Computed values

At the transition-state theory on r²SCAN+rVV10 level, the reaction O-[C4H12NSi]* + HfCp2Cl2 → O-Hf(C5H5)2Cl* + [C4H12NSi]Cl (HfCp2Cl2 = dichlorobis(cyclopentadienyl)hafnium) at a full inhibitor layer of bis(dimethylamino)dimethylsilane (bound by SiMe2(NMe2)2 + H* → SiC4H12N* + C2H7N; 2.1 per nm²), less one molecule per cell, on amorphous SiO2 with 4.1 OH per nm² (1.45 nm² cell, gas at 10 Pa) (remark: not checked against measurements; a spectator ligand has slipped on or left its metal; one patch of a glass that a learned potential made; the reference layer relaxed to a lower form; the slab has a lower form; with estimated vibrations) shows a log10 of the prefactor of the reaction from the adsorbed state in s⁻¹ (250 °C) of 11.7 and a log10 of the rate constant of the reaction from the adsorbed state in s⁻¹ (250 °C) of -17.3.

According to transition-state theory on r²SCAN+rVV10, the reaction AlEt3 → AlEt2* + Et* (AlEt3 = triethylaluminium) at a full inhibitor layer of (dimethylamino)trimethylsilane (bound by SiMe3(NMe2) → SiC5H14N* + ½ H2; 2.0 per nm²), less one molecule per cell, on bare Mo(110) (1.54 nm² cell, gas at 10 Pa) (remark: not checked against measurements; with estimated vibrations) has a log10 of the prefactor of the reaction from the adsorbed state in s⁻¹ (250 °C) of 13.0 and a log10 of the rate constant of the reaction from the adsorbed state in s⁻¹ (250 °C) of 9.6.

At the transition-state theory on r²SCAN+rVV10 level, the reaction [C6H6N]* + Hf(NMe2)4 → NMe2* + [C6H6N]Hf(NMe2)3 (Hf(NMe2)4 = tetrakis(dimethylamido)hafnium) at a full inhibitor layer of aniline (bound by aniline → C6H6N* + ½ H2; 4.5 per nm²) on clean TiN (100) facet (surface cell area 1.78 nm², p = 10 Pa) (remark: not checked against measurements; from a constrained structure, not a true saddle; its electronic state is in doubt; with estimated vibrations) shows a log10 of the prefactor of the reaction from the adsorbed state in s⁻¹ (250 °C) of 7.8 and a log10 of the rate constant of the reaction from the adsorbed state in s⁻¹ (250 °C) of -30.3.

At the transition-state theory on r²SCAN+rVV10 level, the reaction BuSH → SBu* + H* (by S-H scission, opening one of the surface's Si-N bonds; BuSH = butanethiol) on β-Si3N4(0001) with 6.0 Si-H and 6.0 NH per nm² (1.50 nm² cell, gas at 10 Pa) (remark: this method missed its lab check on sticking probabilities; a lower path may exist; with estimated vibrations) shows a log10 of the prefactor of the reaction from the adsorbed state in s⁻¹ (250 °C) of 11.6 and a log10 of the rate constant of the reaction from the adsorbed state in s⁻¹ (250 °C) of -7.2.

At the transition-state theory on r²SCAN+rVV10 level, the reaction Mo(CO)6 → Mo(CO)5* + CO at a full inhibitor layer of isopropanol (bound by iPrOH + OH* → C3H7O* + H2O; 3.6 per nm²), less one molecule per cell, on OH-terminated amorphous Al<sub>2</sub>O<sub>3</sub> (7.2 OH nm⁻²) (surface cell area 1.11 nm², p = 10 Pa) (remark: not checked against measurements; one patch of a glass that a learned potential made; the slab has a lower form; with estimated vibrations) shows a log10 of the prefactor of the reaction from the adsorbed state in s⁻¹ (250 °C) of 12.5 and a log10 of the rate constant of the reaction from the adsorbed state in s⁻¹ (250 °C) of -3.2.

According to transition-state theory on r²SCAN+rVV10, the reaction HfCl4 → HfCl3* + Cl* at a full inhibitor layer of (dimethylamino)dimethyl(octyl)silane (bound by SiMe2(nOct)(NMe2) → SiC11H26N* + CH3*; 1.3 per nm²), less one molecule per cell, on bare W(110) (1.48 nm² cell, gas at 10 Pa) (remark: not checked against measurements; with estimated vibrations) has a log10 of the prefactor of the reaction from the adsorbed state in s⁻¹ (250 °C) of 13.1 and a log10 of the rate constant of the reaction from the adsorbed state in s⁻¹ (250 °C) of 12.1.

According to transition-state theory on r²SCAN+rVV10, the reaction SiH2(NEt2)2 → SiH2(NEt2)2* (between the inhibitors; SiH2(NEt2)2 = bis(diethylamino)silane) at a full inhibitor layer of (dimethylamino)trimethylsilane (bound by SiMe3(NMe2) → SiC5H14N* + ½ H2; 1.9 per nm²) on bare Ru(0001) slab (surface cell area 1.57 nm², p = 10 Pa) (remark: not checked against measurements; from a constrained structure, not a true saddle; the inhibitors move aside, over an unknown barrier; the top may be a constrained point on the way into the layer; with estimated vibrations) has a log10 of the prefactor of the reaction from the adsorbed state in s⁻¹ (250 °C) of 12.1 and a log10 of the rate constant of the reaction from the adsorbed state in s⁻¹ (250 °C) of 5.7.

At the transition-state theory on r²SCAN+rVV10 level, the reaction O-H* + HfCl4 → O-HfCl3* + HCl at a full inhibitor layer of butylphosphonic acid (bound by BuPO3H2 + OH* → PC4H10O3* + H2O; 3.4 per nm²), less one molecule per cell, on amorphous TiO2 with 4.1 OH per nm² (1.46 nm² cell, gas at 10 Pa) (remark: not checked against measurements; from a constrained structure, not a true saddle; one patch of a glass that a learned potential made; the products lie above the transition state; the reference layer relaxed to a lower form; with estimated vibrations) shows a log10 of the prefactor of the reaction from the adsorbed state in s⁻¹ (250 °C) of 12.5 and a log10 of the rate constant of the reaction from the adsorbed state in s⁻¹ (250 °C) of -5.5.

At the transition-state theory on r²SCAN+rVV10 level, the reaction [C6H5N]H* + MoO2Cl2 → [C6H5N]MoO2Cl* + HCl at a full inhibitor layer of aniline (bound by aniline + OH* → C6H6N* + H2O; 2.7 per nm²), less one molecule per cell, on a-MoO<sub>3</sub> surface (4.1 OH nm⁻²) representing the native oxide of molybdenum (surface cell area 1.46 nm², p = 10 Pa) (remark: not checked against measurements; a structure isn't fully relaxed; from a constrained structure, not a true saddle; one patch of a glass that a learned potential made; with estimated vibrations) shows a log10 of the prefactor of the reaction from the adsorbed state in s⁻¹ (400 °C) of 13.2 and a log10 of the rate constant of the reaction from the adsorbed state in s⁻¹ (400 °C) of 1.1.

According to transition-state theory on r²SCAN+rVV10, the reaction O-H* + MoO2Cl2 → O-MoO2Cl* + HCl at a full inhibitor layer of butanethiol (bound by BuSH + OH* → C4H9S* + H2O; 3.3 per nm²) on OH-terminated amorphous HfO<sub>2</sub> (6.7 OH nm⁻²) (surface cell area 1.19 nm², p = 10 Pa) (remark: not checked against measurements; from a constrained structure, not a true saddle; one patch of a glass that a learned potential made; the top may be a constrained point on the way into the layer; with estimated vibrations) has a log10 of the prefactor of the reaction from the adsorbed state in s⁻¹ (400 °C) of 13.7 and a log10 of the rate constant of the reaction from the adsorbed state in s⁻¹ (400 °C) of 5.3.

According to transition-state theory on r²SCAN+rVV10, the reaction Hf(NMe2)4 → Hf(NMe2)3* + NMe2* (Hf(NMe2)4 = tetrakis(dimethylamido)hafnium) at a full inhibitor layer of acetic acid (bound by AcOH + OH* → C2H3O2* + H2O; 5.6 per nm²), less one molecule per cell, on Cu<sub>2</sub>O(100) with 5.6 bridging OH per 100 Å² (model for the native oxide on copper) (surface cell area 1.43 nm², p = 10 Pa) (remark: not checked against measurements; from a constrained structure, not a true saddle; the true top may be higher; with estimated vibrations) has a log10 of the prefactor of the reaction from the adsorbed state in s⁻¹ (250 °C) of 13.1.

At the transition-state theory on r²SCAN+rVV10 level, the reaction N-H* + Hf(MeCp)2Me(OMe) → N-Hf(MeCp)2Me* + MeOH (with that N pulled off the surface, so that the unit has no bond to the surface; Hf(MeCp)2Me(OMe) = methoxo(methyl)bis(methylcyclopentadienyl)hafnium) on AlN(0001) surface terminated by NH<sub>2</sub> on three quarters of the top Al and by NH<sub>3</sub> on the remaining quarter (surface cell area 1.00 nm², p = 10 Pa) (remark: this method missed its lab check on sticking probabilities; a higher saddle may lie on the way; the polar slab has an unscreened field; with estimated vibrations) shows a log10 of the prefactor of the reaction from the adsorbed state in s⁻¹ (250 °C) of 12.5 and a log10 of the rate constant of the reaction from the adsorbed state in s⁻¹ (250 °C) of -10.7.

At the transition-state theory on r²SCAN+rVV10 level, the reaction MoO2Cl2 → MoO2Cl* + Cl* at a full inhibitor layer of ethanol (bound by EtOH → C2H5O* + ½ H2; 4.2 per nm²) on bare Pt(111) slab (surface cell area 1.67 nm², p = 10 Pa) (remark: not checked against measurements; from a constrained structure, not a true saddle; the inhibitors move aside, over an unknown barrier; the reference layer relaxed to a lower form; the top may be a constrained point on the way into the layer; with estimated vibrations) shows a log10 of the prefactor of the reaction from the adsorbed state in s⁻¹ (400 °C) of 13.6 and a log10 of the rate constant of the reaction from the adsorbed state in s⁻¹ (400 °C) of 8.9.

According to transition-state theory on r²SCAN+rVV10, the reaction HfCp(NMe2)3 → C11H22HfN3* + H* (by C-H scission; HfCp(NMe2)3 = (cyclopentadienyl)tris(dimethylamido)hafnium) at a full inhibitor layer of butylamine (bound by BuNH2 → C4H10N* + ½ H2; 6.1 per nm²) on bare Cu(111) (1.48 nm² cell, gas at 10 Pa) (remark: not checked against measurements; a surface atom is drawn up, over an unknown barrier; from a constrained structure, not a true saddle; with estimated vibrations) has a log10 of the prefactor of the reaction from the adsorbed state in s⁻¹ (250 °C) of 12.7 and a log10 of the rate constant of the reaction from the adsorbed state in s⁻¹ (250 °C) of -29.4.